compound & space group & case & functional & result \\
\hline
rhombohedral nickel trifluoride (NiF₃) & R3̄ & at 600 K & r²SCAN+U & lattice heat conductivity 5.5 W m⁻¹ K⁻¹; lattice contribution to thermal conductivity in the isotopically pure limit 5.5 W m⁻¹ K⁻¹; lattice thermal conductivity at a grain size of 100 nm 4.5 W m⁻¹ K⁻¹; lattice thermal diffusivity 1.5 mm²/s; CV/V 3.62 MJ/(m³ K); heat-capacity-weighted phonon–phonon linewidth in per cent of frequency 4.5 \\
CaZn2Sb2 & P-3m1 & at 300 K & r²SCAN+rVV10 & median vg (heat carriers, highest-κ direction) 1.7 km s⁻¹; median lifetime of the phonons responsible for heat conduction along the easiest heat-flow direction 13 ps \\